Y substituting for Hf at the 180° domain wall on (010) in ferroelectric orthorhombic (Pca2_1) Hf0.5Zr0.5O2, polar layers in register with the tetragonal pattern kept, cation planes alternating along c, -1% biaxial strain normal to the polar axis, -1 charge state, defect at non-polar parent-cell coordinates (0, 0, 0), one defect per 53 Å² wall area | r2SCAN on r2SCAN+rVV10 geometries (remark: not checked against measurements; uncorrected for its images' field, which can attract the wall) | size of its energy difference between the two domains: 0.000 eV